Task: estimate the DFT (r2SCAN) result for Ca5Mg (space group P-62m, No. 189).
Answer: formation energy per atom 0.02 eV atom⁻¹

Q: What does DFT (LDA) give for Fe3GaSi2 (space group P6/mmm, No. 191) (remark: doubtful: it includes the strain energy of another functional's geometry)?
A: The formation energy per atom is -0.42 eV atom⁻¹.

Q: What does DFT (LDA) give for Al3Au4Sn (space group Im-3m, No. 229) (remark: doubtful: it includes the strain energy of another functional's geometry)?
A: The formation energy per atom is -0.13 eV atom⁻¹.

Q: What does hybrid DFT (HSE06) give for MoSe8TiW2 (space group Pmm2, No. 25) (remark: doubtful: it includes the strain energy of another functional's geometry)?
A: The formation energy per atom is -0.74 eV atom⁻¹.

Q: What does rVV10 give for HfZrTiTe6 (space group P312)?
A: The formation energy per atom is -0.74 eV atom⁻¹.

Task: estimate the optB88-vdW result for K3NaCu2As2 (space group Pm).
Answer: formation energy per atom -0.43 eV atom⁻¹

Task: estimate the MS1 result for Ca2LaNiSr (space group P4/mmm, No. 123).
Answer: formation energy per atom -0.05 eV atom⁻¹

Task: estimate the DFT (LDA) result for Pb3STe4Zn2 (space group Cm, No. 8) (remark: doubtful: it includes the strain energy of another functional's geometry).
Answer: formation energy per atom -0.23 eV atom⁻¹

Q: What does DFT (LDA) give for As4W3 (space group I4/mmm, No. 139)?
A: The formation energy per atom is 0.10 eV atom⁻¹.

Q: What does AM05 give for Ag2BaCaF2Te2 (space group P4mm, No. 99) (remark: doubtful: it includes the strain energy of another functional's geometry)?
A: The formation energy per atom is -1.85 eV atom⁻¹.

Q: What does GAM give for Sr2LaNbO6 (space group C2/m) (remark: doubtful: it includes the strain energy of another functional's geometry)?
A: The formation energy per atom is -2.63 eV atom⁻¹.

Task: estimate the optB86b-vdW result for SeTe3Ti4 (space group C2, No. 5) (remark: doubtful: it includes the strain energy of another functional's geometry).
Answer: formation energy per atom -0.77 eV atom⁻¹